Computed values

crystal, symmetry, case, method, remark, K0 [GPa]
tetragonal K₂HgTiSe₄, I4̄2m, -, r2SCAN, -, 25
tetragonal ZnSnBi₂, I4̄2d, -, PET-OMAD-S (machine-learned potential), -, 39
cubic Li₂AgIn, F4̄3m, -, vdW-DF-cx, -, 51
tetragonal Sc₄WMn₅, P4/mmm, -, r2SCAN, "doubtful: the cells may be in different spin or electronic states, so their differences needn't come from the stated change", 67
trigonal HgCd₂S₂Se, P3m1, -, LDA, -, 62
ScPd6Ge2, P-62m, on the lattice of ScPd6Sn2, r2SCAN, -, 94
rhombohedral zinc hexafluorostannate, R3̄, -, PET-MAD-S 1.6 (machine-learned potential), -, 28
tetragonal Mo₂FePt₉, P4/mmm, at the lattice parameters of Cr₂FePt₉, r2SCAN, -, 296
Zr4HfSiN2, P-6m2, on the lattice of Ti4HfSiN2, SevenNet-0 (machine-learned potential), -, 229
monoclinic BaPbHgO₂Cl₂, Cm, -, PBEsol, -, 38
1T-zirconium(IV) selenide, P3̄m1, under 0.5 GPa, HSE06+D3(BJ), -, 47
hexagonal PtAs, P6₃/mmc, -, PET-OMat-S (machine-learned potential), -, 140